Simulation summary

Si4GeCSn2 (Cm); MS2; density of states within about 0.4 eV of the Fermi energy 0.094 states/eV per atom
osbornite (TiN), O_i^{0}, 32-atom supercell; PBE (remark: doubtful: the k-mesh, or the interpolation on it, may be too coarse); density of states within about 0.4 eV of the Fermi energy 0.412 states/eV per atom
orthorhombic ordered Ta0.75Nb0.25N (Pmm2), Zr_Ta (site 2 of 3), 1 out of 12; PBEsol (remark: doubtful); density of states within about 0.4 eV of the Fermi energy 0.164 states/eV per atom
SnSi2Ge3 (P3m1); PBE; density of states within about 0.4 eV of the Fermi energy 0.081 states/eV per atom
rhombohedral Au4Ru (R-3m), +1.5% biaxial epitaxial strain on (0001), i.e. {111} referred to the cubic parent cell; r2SCAN; density of states within about 0.4 eV of the Fermi energy 0.519 states/eV per atom; DOS spin polarization near EF -20.21 %; maximum atom-resolved spin moment 1.513 Bohr magnetons
orthorhombic Al3CuNi2 (Cmmm); PBEsol; density of states within about 0.4 eV of the Fermi energy 0.298 states/eV per atom
D022-Ga3Ti (I4/mmm), H_i^{0}, 36-atom supercell; PBEsol; density of states within about 0.4 eV of the Fermi energy 0.339 states/eV per atom
cubic CrV4Ta (F-43m), H_i^{0}, 24-atom supercell; PBE; density of states within about 0.4 eV of the Fermi energy 0.683 states/eV per atom
hexagonal RhB; PBE; density of states within about 0.4 eV of the Fermi energy 0.134 states/eV per atom
AgSbTe2 (R-3m), neutral Ag interstitial, 28-atom cell; PBEsol; density of states within about 0.4 eV of the Fermi energy 0.279 states/eV per atom
monoclinic Nb3TaAsP3 (Cm), V_P^{0} (site 3 of 3), 24-atom supercell; optB88-vdW; density of states within about 0.4 eV of the Fermi energy 0.441 states/eV per atom
L10 PtPd (P4/mmm); WC (remark: doubtful); density of states within about 0.4 eV of the Fermi energy 1.566 states/eV per atom